Computed values

crystal  system  method  remark  mean Sb Born charge Z* parallel to a [e]  avg. Sb Born effective charge (BEC, bb component) [e]  avg. Sb Born effective charge (BEC, cc component) [e]  mean Sc Born charge Z* parallel to a [e]  avg. Sc Born effective charge (BEC, bb component) [e]  avg. Sc Born effective charge (BEC, cc component) [e]
rutile TiO2 with 4 Sc for Ti and 4 Sb for Ti in 8 formula units  lowest arrangement found, stress-free, space group Cmmm, the ideal rutile cell's axes a ≤ b  PBEsol on r2SCAN+rVV10 geometries  not checked against measurements  4.63  4.63  5.63  4.03  4.03  4.39